First-principles data

Within LAK on r²SCAN geometries, a Zn atom (bonded to 4 O; 2.43 Å from the defect) at interstitial H (charge +1; as a hydroxyl; nearest metals Zn at 2.4 Å, Ga at 2.5 Å, Ga at 2.5 Å, In at 2.6 Å and In at 3.0 Å) in low-density amorphous InGaZnO<sub>4</sub> (5.53 g/cm³) (remark: such values missed their lab check; a learned potential made the glass) is found to have a ⁶⁷Zn quadrupole coupling C_Q (eQV_zz/h) of -26.3 MHz.